| Formula | Case | Method | Remark | Stable charge q between the valence and conduction band edges of a-In$_{3}$GaZn$_{2}$O$_{8}$ [e] |
|---|---|---|---|---|
| missing O atom near the interface of amorphous Al$_{2}$O$_{3}$ with amorphous In$_{3}$GaZn$_{2}$O$_{8}$ | site in the amorphous Al$_{2}$O$_{3}$ film, 4.2 Å off interface 1, CN = 3 (Al) | TASK | one site in one model; shallow levels aren't counted; a lower structure may be missing | 2 |